## HfO2 [Pca21], O–Ti defect pair (O_i–Ti_Hf), charge -1, spin 1/2, about C1 symmetry, nucleus: O with 1 Ti at 1.92 Å, 1 O at 2.02 Å and 2 Hf at 2.08 to 2.39 Å, part of the defect, 2.02 Å from the atom with the most spin
r²SCAN on HSE06 geometries results
remark: this charge is never the stable one; the electron may be partly the host's own
¹⁷O nuclear quadrupole coupling e²Qq/h: -5.34 MHz
N↑ − N↓ in the atom's Voronoi cell: 0.375 electrons

## HfSiO4 [I41/amd], Al on Si's site next to N on O's site, charge +1, spin 1/2, about C1 symmetry, nucleus: O with 1 N at 1.43 Å, 1 Si at 1.75 Å and 2 Hf at 2.42 to 2.43 Å, 1.43 Å from the atom with the most spin
r²SCAN on HSE06 geometries results
remark: this charge is never the stable one
¹⁷O nuclear quadrupole coupling e²Qq/h: -12.2 MHz
N↑ − N↓ in the atom's Voronoi cell: 0.053 electrons

## anatase TiO2 [I41/amd], N on O's site next to N on O's site, charge -1, spin 1/2, about C1 symmetry, nucleus: O with 3 Ti at 1.89 to 2.02 Å, 2.8 Å from the atom with the most spin
r²SCAN on HSE06 geometries results
remark: this charge is never the stable one
¹⁷O nuclear quadrupole coupling e²Qq/h: -0.76 MHz
N↑ − N↓ in the atom's Voronoi cell: 0.022 electrons

## HfZrO4 [Pc], W on Hf's site next to a vacancy of Hf, polar orthorhombic phase, Hf and Zr in alternate (001) planes, charge -3, spin 1/2, about C1 symmetry, nucleus: O with 1 W at 1.82 Å and 1 Zr at 2.13 Å, 1.82 Å from the atom with the most spin
r²SCAN on HSE06 geometries results
¹⁷O nuclear quadrupole coupling e²Qq/h: 3.03 MHz
N↑ − N↓ in the atom's Voronoi cell: 0.064 electrons

## theta-Al2O3, H–Ga defect pair (H_i–Ga_Al), charge 0, spin 1/2, on the Al site with 4 O at a mean 1.77 Å, about C1 symmetry, nucleus: O with 2 Al at 1.75 to 1.82 Å and 1 Ga at 1.83 Å, 2.52 Å from the atom with the most spin
r²SCAN on HSE06 geometries results
remark: this charge is never the stable one
¹⁷O nuclear quadrupole coupling e²Qq/h: 4.45 MHz
N↑ − N↓ in the atom's Voronoi cell: 0.048 electrons

## tetragonal TiSrO3, Tc substituting for Ti, charge -1, spin 1, about C2h symmetry, nucleus: O with 1 Ti at 1.86 Å, 1 Tc at 2.02 Å and 4 Sr at 2.75 to 2.80 Å, 2.02 Å from the atom with the most spin, mean of 2 alike
r²SCAN on HSE06 geometries results
remark: some of the distortion may be the host's own
¹⁷O nuclear quadrupole coupling e²Qq/h: -2.06 MHz
N↑ − N↓ in the atom's Voronoi cell: 0.056 electrons

## monoclinic ZrO2 [P21/c], vacancy–La defect pair (V_O–La_Zr), charge -2, spin 1/2, on the O site with 3 Zr at a mean 2.09 Å, about C1 symmetry, nucleus: O with 4 Zr at 2.11 to 2.46 Å, 2.46 Å from the atom with the most spin
r²SCAN on HSE06 geometries results
¹⁷O nuclear quadrupole coupling e²Qq/h: -0.89 MHz
N↑ − N↓ in the atom's Voronoi cell: 0.011 electrons

## hexagonal La2O3 [P-3m1], Cr substituting for La, charge -2, spin 5/2, about C1 symmetry, nucleus: O with 5 La at 2.42 to 2.80 Å, 3.0 Å from the atom with the most spin
r²SCAN on HSE06 geometries results
remark: this charge is never the stable one; the ground state is unsure
¹⁷O nuclear quadrupole coupling e²Qq/h: 0.76 MHz
N↑ − N↓ in the atom's Voronoi cell: 0.062 electrons

## α-quartz SiO2 [P3221], Cd on Si's site, charge +1, spin 3/2, about C1 symmetry, nucleus: O with 1 Si at 1.59 Å and 1 Cd at 2.02 Å, 2.58 Å from the atom with the most spin
r²SCAN on HSE06 geometries results
remark: a lower, rearranged state exists
¹⁷O nuclear quadrupole coupling e²Qq/h: 3.12 MHz
N↑ − N↓ in the atom's Voronoi cell: 0.125 electrons

## MgO [Fm-3m], Zn substituting for Mg, charge +1, spin 1/2, about D2h symmetry, nucleus: O with 1 Zn at 2.07 Å and 5 Mg at 2.11 to 2.16 Å, 2.9 Å from the atom with the most spin, mean of 2 alike
r²SCAN on HSE06 geometries results
¹⁷O nuclear quadrupole coupling e²Qq/h: -3.47 MHz
N↑ − N↓ in the atom's Voronoi cell: 0.102 electrons

## InGaZnO4 [P2/m], Li on Zn's site next to interstitial F, Ga and Zn ordered in rows, charge +1, spin 3/2, about C1 symmetry, nucleus: O with 2 Ga at 1.83 to 2.05 Å and 1 Zn at 2.21 Å, with the most spin
r²SCAN on HSE06 geometries results
¹⁷O nuclear quadrupole coupling e²Qq/h: -8.07 MHz
N↑ − N↓ in the atom's Voronoi cell: 0.565 electrons

## alpha-quartz GeO2 [P3121], Al on Ge's site next to a vacancy of O, charge 0, spin 1/2, about C1 symmetry, nucleus: O with 2 Ge at 1.74 to 1.75 Å, 3.32 Å from the atom with the most spin
r²SCAN on HSE06 geometries results
¹⁷O nuclear quadrupole coupling e²Qq/h: -7.23 MHz
N↑ − N↓ in the atom's Voronoi cell: 0.013 electrons

## wurtzite AlN [P63mc], Ge on Al's site next to O on N's site, charge +1, spin 1/2, about Cs symmetry, nucleus: O with 3 Al at 1.83 to 1.84 Å, part of the defect, 2.48 Å from the atom with the most spin
r²SCAN on HSE06 geometries results
remark: this charge is never the stable one
¹⁷O nuclear quadrupole coupling e²Qq/h: 2.34 MHz
N↑ − N↓ in the atom's Voronoi cell: 0.166 electrons

## wurtzite ZnO [P63mc], Cu on Zn's site next to interstitial Li, charge +1, spin 1/2, about C1 symmetry, nucleus: O with 4 Zn at 1.96 to 1.98 Å, 4.79 Å from the atom with the most spin
r²SCAN on HSE06 geometries results
¹⁷O nuclear quadrupole coupling e²Qq/h: 0.18 MHz
N↑ − N↓ in the atom's Voronoi cell: 0.006 electrons

## cubic Y2O3 [Ia-3], Si substituting for Y, charge 0, spin 1/2, on the Y site with 6 O at a mean 2.28 Å, about C1 symmetry, nucleus: O with 4 Y at 2.25 to 2.30 Å, 4.2 Å from the atom with the most spin
r²SCAN on HSE06 geometries results
remark: this charge is never the stable one
¹⁷O nuclear quadrupole coupling e²Qq/h: -0.89 MHz
N↑ − N↓ in the atom's Voronoi cell: 0.035 electrons

## β-Ga2O3, vacancy–In defect pair (V_O–In_Ga), charge +1, spin 1/2, on the Ga site with 4 O at a mean 1.84 Å and the O site with 3 Ga at a mean 1.91 Å, about Cs symmetry, nucleus: O with 2 Ga at 1.82 to 1.92 Å and 1 In at 2.05 Å, 2.05 Å from the atom with the most spin, mean of 2 alike
r²SCAN on HSE06 geometries results
remark: this charge is never the stable one
¹⁷O nuclear quadrupole coupling e²Qq/h: 6.41 MHz
N↑ − N↓ in the atom's Voronoi cell: 0.061 electrons